PBEsol gives Nb3W2Mo (P4mm) a density of states within about 0.4 eV of the Fermi level of 0.655 states/eV per atom.
SCAN predicts that a Sn-for-Al substitution (SnAl) (site 2 of 5) in intermetallic RuPt2Ni2Al5 (#99) (20% Sn doping) has a density of states within about 0.4 eV of the Fermi level of 0.382 states/eV per atom.
HSE06 gives neutral C at an interstitial site (C_i) in intermetallic SrAl (#63) (32-atom host supercell) a density of states within about 0.4 eV of the Fermi level of 0.549 states/eV per atom.
r2SCAN predicts that intermetallic MnRh6In5 (#65) has a density of states within about 0.4 eV of the Fermi level of 0.338 states/eV per atom, a spin polarisation near the Fermi level of 7.68 % and a largest spin moment on one atom of 4.135 μB.
HSE06 predicts that a neutral Zn-site vacancy (VZn) (site 2 of 3) in intermetallic Ba2Pt3PdZn4 (#115) (30-atom host supercell) has a density of states within about 0.4 eV of the Fermi level of 0.248 states/eV per atom.
HSE06 predicts that Cd substituting for Zn in Cu6Zn (R-3) (1 in 4) has a density of states within about 0.4 eV of the Fermi level of 0.235 states/eV per atom.
HSE06 gives Sc6Zn7 (R-3m) a density of states within about 0.4 eV of the Fermi level of 0.710 states/eV per atom.
HSEsol predicts that a neutral Ca vacancy (site 2 of 3) in Ca5Y3S8 (R-3m) (32-atom cell) has a density of states within about 0.4 eV of the Fermi level of 0.215 states/eV per atom.